DFT results

Formula, Case, Functional, Remark, Result
CO2* decomposition into CO* and O* on iridium (111) precovered with 3.9 CO nm⁻², 1.03 nm² cell, rev-vdW-DF2, not checked against measurements, reaction energy with each species adsorbed separately -0.52 eV
elementary step SiBrI2* → SiBrI* + I* on the Si-terminated (210) surface of HfSi (cell with b < c < a), -, RPBE//rev-vdW-DF2, not checked against measurements, reaction energy with each species adsorbed separately -0.30 eV
"TiSi2(131) surface step SiH3(ad) → SiH2(ad) + H(ad) (Strukturbericht C54, Si/Ti-terminated, cell edges a < b < c)", -, optB88-vdW//rev-vdW-DF2, not checked against measurements, reaction energy with each species adsorbed separately -0.06 eV
Al3O3N glass, "reaction Al-N + NH3 → Al-NH2 + H-N of one molecule with one Al-N bond, lowest found in a search over such bonds", r2SCAN on r2SCAN+rVV10 geometries, the same calculation in r2SCAN+rVV10 missed its lab check on reaction energies; a learned potential made the glass; the search is unsure in glasses with a metal; the attacked bond doesn't fully break, overall reaction energy from the free gas molecule and guest-free glass to the product (negative if downhill) -0.71 eV
"hydroxylated monoclinic HfO2(-111), with 2.3 terminal OH and 2.3 bridging OH per nm²", "etch step HF(g) → F (on 1 Hf) + H (on 1 O), with the surface's H-O formed, and O-H parted (HF splitting its H-F bond, starting over Hf and O), 1.31 nm² cell", RPBE//r2SCAN+rVV10, not checked against measurements, reaction energy relative to the separated reactants -1.17 eV
amorphous silicon oxycarbide with 9% C and no H (modelled as Si42C10O64), "reaction Si-C + H2S → Si-SH + H-C of one molecule with one Si-C bond, at one 2.05 Å bond picked for a low transition state, with the attacked Si bonded to 2 O and 2 C, and the leaving C to 4 Si at angles of 100°, 101° and 113° to the bond", r2SCAN on r2SCAN+rVV10 geometries, the same calculation in r2SCAN+rVV10 missed its lab check on reaction energies; the glass is a bond-switching model, overall reaction energy from the free gas molecule and guest-free glass to the product (negative if downhill) 0.47 eV
the reaction Pt(CH2)(CH3)(CO)2* → Pt(CH3)(CO)2* + CH2* on Pt(111), -, RPBE//rev-vdW-DF2, this method puts whole depositions too far uphill; a bond is so stretched that an adsorbate may be little more than its pieces; a ligand is bound by another atom than usual, reaction energy with each species adsorbed separately 0.16 eV
(110) surface of CuCl, "ligand transfer Cl* + Ga(CH3)3 → CH3* + GaCl(CH3)2, which hands CH3 to a top Cu atom (originally bonded to 3 Cl), 1.60 nm² cell", HSE06-D3(BJ)//r2SCAN+rVV10, "not checked against measurements; other bonds change too; the product has a lower form; the whole slab distorted, so it may not be the real surface", reaction energy from the separated reactants to the separated products 1.31 eV; desorption energy of the volatile product 1.46 eV
"Ge(110) with a full layer of F, one on each top Ge atom", "etch step H(g) → H (on its neighbour Ge), with the surface's Ge-Ge parted (the first reaction of H• near the Ge-Ge chain bond of (*Ge)(*GeF)2GeF), 1.36 nm² cell", rev-vdW-DF2//r2SCAN+rVV10, not checked against measurements, reaction energy relative to the separated reactants -1.52 eV
reaction N(CH3)2* → CH3N* + CH3* on Al-terminated D0₂₃-ZrAl3(110), -, r2SCAN+rVV10//rev-vdW-DF2, not checked against measurements, reaction energy with each species adsorbed separately -0.07 eV
Al(iPr-amd)(CH3)2* → Al(CH3)2* + iPr-amd* on Ni2Al3(10-11) (Al-terminated), "iPr-amd: N,N'-diisopropylacetamidinate", RPBE//rev-vdW-DF2, this method puts whole depositions too far uphill, reaction energy with each species adsorbed separately -1.02 eV
amorphous Si36F8O68 representing fluorosilicate glass (SiOF) with 7 at.% F, "reaction Si-F + H2S → Si-SH + HF of one molecule with one Si-F bond, at one 1.58 Å bond picked for a low transition state, with the attacked Si bonded to 1 F and 3 O, and the leaving F to 1 Si", PBE0-D3(BJ) on r2SCAN+rVV10 geometries, the same calculation in r2SCAN+rVV10 missed its lab check on reaction energies; the glass is a bond-switching model, "ΔEr (free gas + empty glass → reacted glass + free gaseous byproduct, < 0 if favorable) 0.67 eV"